DFT results

With r²SCAN+rVV10, we obtain for NiAu8 (I4/mmm) a density of states within about 0.2 eV of the Fermi level of 0.356 states/eV per atom.